Task: estimate the LDA result for Ge3Mg4Se5Te2 (No. 160).
Answer: calculated energy gap 0.59 eV

Task: estimate the r²SCAN result for Mg2Hg2ZnTe5 (I-4m2) (+2% biaxial strain in the (001) plane).
Answer: calculated energy gap 0.89 eV

Task: estimate the TASK result for BiO6Sr2Zr (No. 14).
Answer: calculated energy gap 0.00 eV

Task: estimate the M06-SX result for L21 Fe2GeTi.
Answer: calculated energy gap 2.23 eV

Q: What does DD-r²SCANH give for Al2Cd2Se3Te2 (No. 164)?
A: The calculated energy gap is 2.03 eV.

Q: What does HSE give for MgGa2O4 (Pnma)?
A: The calculated energy gap is 4.84 eV.

Q: What does r²SCAN give for Ag5Al4 (No. 2) (-0.75% uniaxial strain along [001])?
A: The calculated energy gap is 0.00 eV.

Task: estimate the r²SCAN result for FePd8 (No. 139) (spins alternating (001) planes).
Answer: calculated energy gap 0.00 eV

Task: estimate the r²SCAN result for Sc2W2BC2 (P1) (+1.6% biaxial strain in the (001) plane, other dimensions held).
Answer: calculated energy gap 0.00 eV

Q: What does MS-B86bl give for Cl6FeIn2Pb (No. 148) (-2.4% uniaxial strain along [11-20], other dimensions held)?
A: The calculated energy gap is 0.00 eV.

Q: What does HSE give for Ba2HgAs2 (Cmc21)?
A: The calculated energy gap is 0.63 eV.

Q: What does HSE give for PdTe4V (No. 8)?
A: The calculated energy gap is 0.00 eV.

Task: estimate the HSE result for Ag2GeHgS4 (No. 31) (on the lattice of Ag2HgGeSe4).
Answer: calculated energy gap 1.18 eV

Task: estimate the WC result for ramsdellite O2Ti.
Answer: calculated energy gap 2.53 eV
When O2Ti (anatase, I41/amd) is measured, the band gap is 3.3 eV (approximate value).

Q: What does HSE give for FePSe (No. 14) (+1.5% uniaxial strain along [001], other dimensions held)?
A: The calculated energy gap is 1.09 eV.

Task: estimate the HSE result for CdCu3GaMg (No. 186).
Answer: calculated energy gap 0.00 eV